Computed values

Task: estimate the harmonic transition-state theory on optB88-vdW//rev-vdW-DF2 result for the transfer of hfac from adsorbed BOC(CF3)(CHC(CF3)(O)) to the Cu(111) surface to leave an adsorbed B atom (hfac: hexafluoroacetylacetonate) (remark: the same calculation in rev-vdW-DF2 missed its lab check on barriers).
Answer: log10 k_fwd (s⁻¹) at 200 °C -7.5, log10 k_fwd (s⁻¹) at 300 °C -4.0, log10 k_fwd (s⁻¹) at 400 °C -1.5 and log10 of the site-normalized backward rate constant in s⁻¹ at unit coverages, 300 °C 10.5

Q: What does transition-state theory on r2SCAN+rVV10 give for one Ne atom in OSG (SiCOH) with one methyl group per three Si atoms (modeled as Si30C10O55H30) (single-cell bottleneck, center-to-nearest-atom distance 2.05 Å in the pristine glass, closest approach 2.22 Å between Ne and H) (remark: not checked against measurements; the glass is a bond-switching model; uncertain by an order of magnitude or more; a real film may be far more permeable)?
A: The log10(P in mol/m/s/Pa) for the given cell, dilute-gas regime, 25 °C is -13.1, the log10(P in mol/m/s/Pa) for the given cell, dilute-gas regime, 200 °C is -13.1 and the log10(P in mol/m/s/Pa) for the given cell, dilute-gas regime, 400 °C is -13.1.